Within r2SCAN, a Ga atom (bonded to 4 O; to 5 O without the defect; 2.17 Å from the defect) at an O vacancy holding one H (charge -1; as H on metal; the missing O was bonded to 3 Ga; nearest metals Ga at 1.8 Å, Ga at 1.9 Å, Ga at 2.2 Å, Ga at 3.3 Å and Ga at 3.9 Å) in non-crystalline In-Ga oxide of metal composition In:Ga = 1:5 (remark: not checked against measurements; a learned potential made the glass; metals trap two of the electrons, and in HSE06 such forms are almost never as stable as charge +1; without the cell's charged background, about 0.2 eV higher per unit of positive charge; with the core hole its sign may differ) is found to have an initial-state Ga 1s core-level binding energy shift relative to the Ga average in the defect-free film of 0.26 eV and an initial-state ΔBE(Ga 1s) vs. the same atom without the defect of 0.46 eV.

Within r2SCAN, a Ga atom (neighbours O at 1.83, 1.87 and 1.88 Å; H at 1.54 Å; nearest metal In at 3.22 Å; 1.54 Å from the defect) at interstitial H (charge -1; as H on metal; nearest metals Ga at 1.5 Å, Ga at 2.6 Å, Ga at 2.9 Å, In at 2.9 Å and In at 3.3 Å) in non-crystalline In-Ga oxide of metal composition In:Ga = 2:1 (remark: not checked against measurements; a learned potential made the glass; usually not the lowest form at this charge; includes a lasting rearrangement of the glass; without the cell's charged background, about 0.2 eV higher per unit of positive charge; with the core hole its sign may differ) is found to have an initial-state Ga 1s core-level binding energy shift relative to the Ga average in the defect-free film of -0.55 eV and an initial-state ΔBE(Ga 1s) vs. the same atom without the defect of -0.55 eV.

A Ga atom (bonded to 4 O; 3.93 Å from the defect) at an O vacancy holding two H (charge 0; as two H on metals; the missing O was bonded to 1 In, 1 Ga and 1 Zn; nearest metals Ga at 2.0 Å, Zn at 2.2 Å, In at 2.2 Å, Ga at 3.0 Å and Zn at 3.7 Å) in low-density non-crystalline InGaZnO₄ (mass density 4.75 g/cm³) was studied in r2SCAN (remark: not checked against measurements; a learned potential made the glass; with the core hole its sign may differ), where its initial-state Ga 1s core-level binding energy shift relative to the Ga average in the defect-free film equals 0.34 eV and its initial-state ΔBE(Ga 1s) vs. the same atom without the defect equals 0.05 eV.

Within r2SCAN, a Ga atom (bonded to 4 O; 3.62 Å from the defect) at interstitial H (charge +1; as a hydroxyl; nearest metals Ga at 2.5 Å, Zn at 2.5 Å, In at 3.0 Å, Ga at 3.4 Å and In at 3.4 Å) in amorphous phase of In-Ga-Zn-O with 1:4:1 cation stoichiometry (remark: not checked against measurements; a learned potential made the glass; without the cell's charged background, about 0.2 eV higher per unit of positive charge; with the core hole its sign may differ) is found to have an initial-state Ga 1s core-level binding energy shift relative to the Ga average in the defect-free film of 0.67 eV and an initial-state ΔBE(Ga 1s) vs. the same atom without the defect of -0.03 eV.